Formula & Space group & System & measured & Functional & Remark & Result \\
\hline
Co₆MgAsP₃ & P-6m2, No. 187 & Mn replacing Co (Mn_Co) (4-fold site), 1 in every 18 substituted & - & DFT-r2SCAN & - & density of states N(E) averaged over approximately E_F ± 0.4 eV 0.602 states/eV per atom \\
(0 0 1)-oriented clinopyroxene ZnCaGe₂O₆ surface & C2/c, No. 15 & 7.9 Å thick layer & - & DFT (LDA) & doubtful: it includes the strain energy of another functional's geometry & surface energy 1.05 J/m² \\
Ba2MnO4 & I4/mmm & - & - & DFT-HSE06 & not the ground state & density of states N(E) averaged over approximately E_F ± 0.4 eV 0.082 states/eV per atom; spin polarization near the Fermi level -6.99 %; maximum atom-resolved spin moment 2.741 μB \\
(1 0 0)-oriented V₈N surface & P4₂/mnm, No. 136 & 12.9 Å thick layer & - & HISS & - & calculated energy gap 0.00 eV \\
(1 0 0)-oriented ZrScSi surface & P4/nmm, No. 129 & 16.0 Å thick layer & - & DFT-r2SCAN & - & electron work function 3.42 eV \\
InGa3N2As2 & Pm & neutral As interstitial, 32-atom cell & - & r2SCAN+SOC & - & density of states N(E) averaged over approximately E_F ± 0.4 eV 0.144 states/eV per atom \\
ZrSi₂O₆ & C2/c, No. 15 & - & - & DFT-r2SCAN & - & volume 12.8 Å3/atom \\
Ni₅O₈ & R-3m, No. 166 & Cl replacing O (Cl_O) (3-fold site), 1 in every 16 substituted & - & PBEsol+DMFT & - & largest screened d-shell local moment in the paramagnetic phase 1.842 μB; largest instantaneous d-shell magnetic moment 1.893 μB \\
Y3Al & Pm-3m & (111) surface, 8.2 Å film & - & DFT (LDA) & doubtful: it includes the strain energy of another functional's geometry & surface energy 1.20 J/m² \\
HfNb2TiO8 & C2 & neutral O vacancy (next to 2 Nb and 1 Ti), 36-atom cell, from the pure elements & - & SevenNet-l3i5 (machine-learned potential) & - & defect formation energy 4.19 eV \\
Ga₃InSe₃S & Pm, No. 6 & 2D sheet, 1L & - & r2SCAN+D3(BJ) & - & calculated direct gap E_g,dir 2.432 eV \\
Nb3Mo3Al2C4 & P3m1 & neutral Mo vacancy (site 1 of 3), 48-atom cell & - & DFT-r2SCAN & - & mean radial displacement of the defect's first coordination shell (positive outward) -0.065 Å; largest displacement magnitude among host-lattice atoms 0.098 Å \\
RbK2I3 & Immm & (010) surface, 10.7 Å film & - & PBEsol+D3(BJ) & - & EA 1.88 eV \\
Ga₂MgO₄ & R3m, No. 160 & - & Ga2MgO4 (spinel, Fd-3m): static permittivity = 9.3 (maximum value among ceramics) & DFT-r2SCAN & - & static relative permittivity 10.0 \\
GaZnCu₆ & P-6m2, No. 187 & Si replacing Ga (Si_Ga), 1 in every 6 substituted & - & DFT-r2SCAN & - & substitutional energy 0.20 eV \\
(11-20)-oriented PbMgF₆ surface & R-3, No. 148 & 13.3 Å thick layer & - & vdW-DF3-opt2 & doubtful: it includes the strain energy of another functional's geometry & surface energy 0.73 J/m² \\